Calculated properties

LiCa₂ReO₆ (C2/m), neutral O vacancy (2-fold site), supercell of 40 atoms
functional: optB86b-vdW
remark: doubtful: the moment doesn't fit the electron count, so bands are partly filled on this k-mesh
net spin moment of the cell: 1.117 μB
largest spin moment on one atom: 0.556 μB

YZn3N3 (P63/mmc)
functional: LDA
calculated widest gap near the Fermi level: 0.645 eV
calculated gap between filled and empty levels: 0.645 eV

TiSi4C5 (Cm), neutral C-on-Si antisite (site 4 of 4), 30-atom cell
functional: r2SCAN
mean outward shift of the defect site's first shell of neighbours: -0.216 Å
largest shift of a host atom: 0.234 Å

Y₄CSn₂ (100) surface (I4/mmm), slab thickness = 9.5 Å
functional: HSE06
remark: doubtful: it includes the strain energy of another functional's geometry
surface energy: 1.2 J/m2